Calculations on oxygen vacancy near the a-Al₂O₃/a-InGaZn₄O₇ interface (3.0 Å deep in the a-Al₂O₃ layer measured from interface 1, bonded to 3 Al) with HSE06 (remark: one site in one model; one charge is only metastable; includes a wider rearrangement of the stack; not converged with the cell's size; this method missed its lab check; includes rebonding) yield a vertical level above valence band of amorphous InGaZn4O7 (charge 0 to +1) of 0.10 eV, a relaxation energy after the vertical transition (charge 0 to +1) of 2.47 eV and a mass-weighted displacement ΔQ between the charge states (+1/0) of 14.4 amu^½ Å.